SiH₃(NiPr₂) on clean Ta(110), not dissociated, surface concentration 0.81E14 cm-2
functional: r2SCAN+rVV10
remark: at best metastable, as a reacted form is lower in r2SCAN+rVV10
shortest interfacial Si-Ta bond, adsorbate Si to substrate Ta: 2.62 Å
shortest interfacial N-Ta bond, adsorbate N to substrate Ta: 2.35 Å
shortest interfacial H-Ta bond, adsorbate H to substrate Ta: 1.87 Å
largest Si-H bond length change, adsorbed minus free molecule: 0.206 Å
largest Si-N bond length change, adsorbed minus free molecule: 0.175 Å
largest C-N bond length change, adsorbed minus free molecule: 0.056 Å